ordered Cs2CdSe1.5S0.5 (Cm, monoclinic) by r2SCAN+D3(BJ)-ATM → energy of mixing from Cs2CdS2 and Cs2CdSe2 in the Ibam structure 1.517 meV/atom